First-principles data

We ran PBEsol on a (100)-oriented film of BaPdInSn2 (roughly 10 angstroms thick, using the ordered phase's crystallographic axes, outermost indium atoms replaced by gallium) and found that its average nearest-neighbor distance is 2.803 Å, its vertical distance between the top and bottom atoms is 7.301 Å and its dNN between a substituted site and the rest of the film is 2.501 Å.

We ran r²SCAN+D3(BJ) on neutral N in an interstitial position in tetragonal Mg2YPd5 (I4/mmm) (calculated in a cell of 32 atoms) and found that its density of states within about 0.4 eV of the Fermi energy is 0.290 states/eV per atom.

When the (111) surface of Ni (Fm-3m) (10.0 Å film) is calculated with r2SCAN (remark: doubtful: it includes the strain energy of another functional's geometry), the surface energy σ is 2.11 J m⁻². Measurements on Ni (Fm-3m) find a mean surface energy of 2.28 J/m² (solid-vapor surface).

We ran LDA on a substitutional B impurity at the C site (site 6 of 6) in rhombohedral Sn2Si5C6Ge (R3m) (doped with 5.56% boron) and found that its density of states within about 0.4 eV of the Fermi energy is 0.093 states/eV per atom.

We ran HSE06 on Re substituting for Mo in MoNi3 (P63/mmc) (1 in 6) and found that its density of states within about 0.4 eV of the Fermi energy is 0.718 states/eV per atom.

We ran PET-OMAD-S (machine-learned potential) on Te substituting for P (site 5 of 5) in InGa2B2P5 (R3m) (1 in 15) and found that its ΔE_sub is 1.38 eV.

When a substitutional As impurity at the S site (site 2 of 2) in rhombohedral Sc3InS6 (R3) (doped with 4.17% arsenic) is calculated with HSE06, the a-axis lattice constant is 6.517 Å, the length of lattice vector c is 17.58 Å, the ⟨d⟩ from the doped site to its 4 NNs is 2.713 Å and the change in cell volume per atom is 0.829 %.

We ran r2SCAN on tetragonal ordered In0.5Al0.5Ag3 (P4/mmm) and found that its volume per atom is 17.5 Å3/atom.

When cubic NbMnIrAl (F-43m) is calculated with HISS (remark: doubtful), the computed bandgap is 1.06 eV.

When a neutral Hf vacancy (site 2 of 2) in tetragonal ordered Hf0.6Zr0.4C (I4/mmm) (calculated in a cell of 50 atoms) is calculated with r2SCAN, the mean radial displacement of the defect's first coordination shell (positive outward) is 0.133 Å and the maximum host-atom displacement is 0.138 Å.

We ran HSE06 on a substitutional Ta impurity at the Ti site (site 2 of 3) in triclinic sodium hexatitanate (Na2Ti6O13) (P-1) (1 of 12 replaced) and found that its computed largest energy gap near the Fermi level is 3.932 eV, its computed electronic gap between occupied and empty levels is 0.406 eV, its total magnetization of the cell is 1 μ_B and its maximum atom-resolved spin moment is 0.324 μ_B. When undoped Na2Ti6O13 (C2/m) is measured, the band gap is 3.5 eV (powder).

We ran r²SCAN+SOC on tetragonal AuCu2GaS4 (I-42m) and found that its density of states within about 0.4 eV of the Fermi energy is 0.578 states/eV per atom.

We ran HSE06 on a (10-10) slab of hexagonal Ta2Co3Sn (P6_3/mmc) (4.3 Å thick) (remark: doubtful: it includes the strain energy of another functional's geometry) and found that its surface energy σ is 2.83 J m⁻².

When a substitutional Pt impurity at the Fe site in cubic Fe2Al3Si (Fd-3m) (1 of 8 replaced) is calculated with PBEsol+DMFT, the long-time d-shell moment in the paramagnet (maximum over sites) is 0.323 μ_B and the maximum short-time (τ = 0) d-shell moment is 1.666 μ_B.

When Y4HfZr2O12 (P-1) is calculated with r²SCAN-L (remark: doubtful: it includes the strain energy of another functional's geometry), the formation energy is -3.78 eV/atom.

We ran HISS+SOC on a (100) slab of orthorhombic CdHg2S3 (Cmc2_1) (18.6 Å thick) and found that its computed direct gap Eg,dir is 1.960 eV.

When a neutral Co vacancy in Heusler HfCo2Al (32-site supercell, all Δμ = 0 relative to the elemental phases) is calculated with r²SCAN+rVV10 (remark: doubtful), the energy of formation is 1.26 eV.

When the (100) surface of SrIn5 (Cmmm) (9.4 Å film) is calculated with r²SCAN+SOC (remark: doubtful: it includes the strain energy of another functional's geometry), the surface energy σ is 0.52 J m⁻².

When AmOCl (P4/nmm) is calculated with r2SCAN, the maximum atom-resolved spin moment is 6.009 μ_B.

When a substitutional Mg impurity at the Cu site (site 1 of 2) in monoclinic Cu2NiSnO4 (P2/m) (1 of 8 replaced) is calculated with WC (remark: doubtful: the moment doesn't fit the electron count, so bands are partly filled on this k-mesh), the total magnetization of the cell is 7.743 μ_B and the maximum atom-resolved spin moment is 1.513 μ_B.

We ran r2SCAN on a substitutional Ba impurity at the La site (8-fold site) in monoclinic La4CuO7 (C2/m) (1 of 12 replaced) and found that its ΔE_sub is 3.38 eV.

We ran DD-r²SCANH on orthorhombic BaSi2 (Pnma) and found that its computed largest energy gap near the Fermi level is 1.391 eV and its computed electronic gap between occupied and empty levels is 1.391 eV. As measured, it has a band gap of 1.3 eV (orthorhombic BaSi2 type, 300 K, indirect).

When tetragonal ZnSnBi2 (I-42d) is calculated with PBEsol, the C33 is 55.51 GPa, the C44 is 20.62 GPa, the Poisson's ratio νH in the Hill approximation is 0.326, the longitudinal sound velocity vl (polycrystalline) is 2.885 km s⁻¹, the transverse acoustic velocity vT in polycrystalline form is 1.466 km s⁻¹ and the Debye temperature (elastic) is 150.8 K.

When hexagonal ScV2B6 (P6/mmm) is calculated with LDA, the density of states within about 0.2 eV of the Fermi energy is 0.312 states/eV per atom.

When Ca3Ag2Zn (P4/mmm) is calculated with LDA (remark: doubtful: it includes the strain energy of another functional's geometry), the formation energy is -0.23 eV/atom.

When a neutral Mo vacancy in Chevrel-phase Mo6BiSe8 (calculated in a cell of 30 atoms) is calculated with r2SCAN, the mean radial displacement of the defect's first coordination shell (positive outward) is -0.045 Å and the maximum host-atom displacement is 0.581 Å.

We ran LDA on rhombohedral Ba2NF (R-3m) (remark: doubtful: it includes the strain energy of another functional's geometry) and found that its formation energy is -2.23 eV/atom.

When the (11-20) surface of LaRhGe (P63/mmc) (8.5 Å film) is calculated with optB88-vdW, the density of states within about 0.2 eV of the Fermi energy is 0.701 states/eV per atom.

We ran r2SCAN on a (110) slab of orthorhombic PtAuGa2 (Pmc2_1) (9.3 Å thick) and found that its density of states within about 0.2 eV of the Fermi energy is 0.285 states/eV per atom.

When monoclinic TlSO2F (P2_1/m) is calculated with EV93, the electron effective mass m* is 1.69 m_0.

We ran HSE06 on the (100) surface of Na2TlPS4 (I-42m) (10.6 Å film) and found that its surface energy σ is 0.26 J m⁻².

When Ba2MgS2I2 (I4/mmm) is calculated with PET-MAD-S 1.6 (machine-learned potential), the B0 is 33 GPa.